Calculated properties

## Sr5Cr2N6 (C2/c, no. 15)
r2SCAN results
hole mass along the b-axis: 2.3 m_e
hole effective mass mh* at 3° from [100]: 3.0 m_e
hole effective mass at 3° from the c* axis: 16 m_e

## Hf3Ni3Bi4 (I-43d, no. 220)
r2SCAN results
modulus of the nickel nuclear quadrupole coupling e²Qq/h: 6.31 MHz
Ni NQR frequency ν_NQR (highest line): 3.15 MHz
EFG Vzz (Bi): -20.1 ×10²¹ V/m²
(Vxx − Vyy)/Vzz at the Bi site: 0.00
modulus of the bismuth nuclear quadrupole coupling e²Qq/h: 205 MHz
Bi NQR frequency ν_NQR (highest line): 34.2 MHz